Sb on Se's site in free-standing monolayer 1T-ZrSe2 | rev-vdW-DF2 (remark: a lower bound, as the guest's own compounds aren't counted; not checked against measurements) | formation energy when neutral (Zr-rich, with Sb from solid Sb): 0.61 eV | formation energy when neutral (Se-rich, with Sb from solid Sb): 2.56 eV
2% biaxially tensile-strained free-standing ML 2H-WS2 containing one P_S defect | r²SCAN+rVV10 (remark: a lower bound, as the guest's own compounds aren't counted; not checked against measurements) | formation energy when neutral (W-rich, with P from black P): 0.69 eV | formation energy when neutral (S-rich, with P from black P): 1.95 eV
W_Te in free-standing monolayer 2H-MoTe2 | r²SCAN+rVV10 (remark: not checked against measurements) | formation energy when neutral (from bcc W and solid Te): 4.83 eV
2% biaxially tensile-strained free-standing ML 2H-WSe2 containing one Mo_W defect | r²SCAN+rVV10 (remark: a lower bound, as the guest's own compounds aren't counted; not checked against measurements) | formation energy when neutral (W-rich, with Mo from bcc Mo): -0.45 eV | formation energy when neutral (Se-rich, with Mo from bcc Mo): -2.04 eV
1T-PtSe2 (monolayer, free-standing), defect: Sn adatom | hybrid DFT (HSE06) (remark: depends on the cell's size; a hybrid suits the metal reservoir poorly; not checked against measurements) | formation energy when neutral (from α-Sn): 1.28 eV
an adatom of Al on the S face on free-standing monolayer MoSSe (Janus 2H) | r²SCAN+rVV10 (remark: depends on the cell's size; a carrier spreads over the cell; not checked against measurements) | formation energy when neutral (from fcc Al): 1.85 eV
OH on S's site in free-standing monolayer GeS (puckered) | rev-vdW-DF2 (remark: not checked against measurements) | formation energy when neutral (from O2 gas, H2 gas and α-S): -0.69 eV
Sc_Hf defect in a free-standing 1T-HfS2 monolayer | hybrid DFT (HSE06) (remark: depends on the cell's size; a lower bound, as the guest's own compounds aren't counted; not checked against measurements) | formation energy when neutral (Hf-rich, with Sc from hcp Sc): 1.04 eV | formation energy when neutral (S-rich, with Sc from hcp Sc): -4.27 eV
C on Se's site beside a vacancy of Se across the layer in free-standing monolayer 2H-MoSe2 | hybrid DFT (HSE06) (remark: not checked against measurements) | formation energy when neutral (from graphite and solid Se): 4.95 eV
Ti on Se's site in free-standing monolayer InSe | r²SCAN+rVV10 (remark: the same atoms are lower as another defect; a lower bound, as the guest's own compounds aren't counted; not checked against measurements) | formation energy when neutral (In-rich, with Ti from hcp Ti): 2.67 eV | formation energy when neutral (Se-rich, with Ti from hcp Ti): 3.86 eV
Si_i (within the layer) in free-standing single-layer WSi2N4 | hybrid DFT (HSE06) (remark: the same atoms are lower as another defect; not checked against measurements) | formation energy when neutral (from diamond-structure Si): 8.83 eV
Cl on N's site beside Cl on N's site in free-standing monolayer h-BN | r²SCAN+rVV10 (remark: a lower bound, as the guest's own compounds aren't counted; not checked against measurements) | formation energy when neutral (B-rich, with Cl from Cl2 gas): 2.32 eV | formation energy when neutral (N-rich, with Cl from Cl2 gas): 7.70 eV